DFT results

| crystal | case | method | remark | result |
|---|---|---|---|---|
| zinc blende ZnSe | Al–Li defect pair (AlZn–LiZn), charge state 0 | r2SCAN meta-GGA | - | Bader charge of Zn (mean over 2 atoms 5.3 Å from the defect's centre) 0.80 e; Bader charge of Zn (mean over 2 atoms 6.0 Å from the defect's centre) 0.80 e |
| ZnO(0001) (wurtzite, hydroxylated, 5.6 bridging OH/nm²) | surface Zn atom (bonded to 3 O, and to N of the adsorbate; 1.3 Å below the adsorbate-free surface's top heavy atom) beside intact adsorbed trisilylamine, adsorbate coverage of 0.92 per nm² | r2SCAN on r2SCAN+rVV10 geometries | the slab has an unscreened polarization field; at best metastable, as a reacted form is lower; a bond of the surface opens | Bader charge of Zn (ground state) 1.25 e; Bader charge of Zn (with the core hole, counting its charge) 1.83 e |